DFT results

* a-Ga-Zn-O (cation ratio Ga:Zn = 5:1), O atom (bonded to 2 Ga and 1 Zn; 3.83 Å from the defect) at an O vacancy (charge 0; the missing O was bonded to 3 Ga; nearest metals Ga at 1.5 Å, Ga at 1.5 Å, Ga at 2.0 Å, Ga at 3.2 Å and Zn at 3.3 Å): HSE06 on r2SCAN geometries (remark: such values missed their lab check; a learned potential made the glass; the sign means little, as η is near 1) ¹⁷O QCC (C_Q) -5.64 MHz
* amorphous 2:3:1 indium-gallium-zinc oxide, O atom (bonded to 1 In, 1 Ga and 2 Zn; 2.79 Å from the defect) at interstitial H (charge -1; as H on metal; nearest metals Zn at 1.7 Å, Zn at 2.0 Å, In at 2.4 Å, In at 2.8 Å and Ga at 3.6 Å): HSE06 on r2SCAN geometries (remark: such values missed their lab check; a learned potential made the glass; usually not the lowest form at this charge; includes a lasting rearrangement of the glass) ¹⁷O QCC (C_Q) -2.24 MHz